Calculated properties

Task: estimate the PBEsol result for Rh₃Ag₂In (P4/mmm, tetragonal).
Answer: net magnetic moment μ 0.19 μB/atom

Q: What does HSE03 give for Ti₆CoZn (I4/mmm, tetragonal)?
A: The net magnetic moment μ is 0.13 μB/atom.

Q: What does LAK give for TiMoReS₆ (P3m1, trigonal)?
A: The net magnetic moment μ is 0.10 μB/atom.

Q: What does vdW-DF2 give for Mo2Ta2S3Te5 (P3m1) (on the lattice of Mo2V2S3Te5)?
A: The net magnetic moment μ is 0.07 μB/atom.

Q: What does PBEsol+SOC give for Hf₂Co₂Pt (P4/mbm, tetragonal)?
A: The net magnetic moment μ is 0.16 μB/atom.

Q: What does PBEsol+SOC give for VRhCoPt (Pmmm, orthorhombic)?
A: The net magnetic moment μ is 0.15 μB/atom.

Task: estimate the r2SCAN result for YbFeIn₅ (P4/mmm, tetragonal) (remark: not the ground state; 4f moments left out).
Answer: net magnetic moment μ 0.33 μB/atom

Task: estimate the PBEsol result for MnFe₂Pt₂Co (P4/mmm, tetragonal).
Answer: net magnetic moment μ 1.97 μB/atom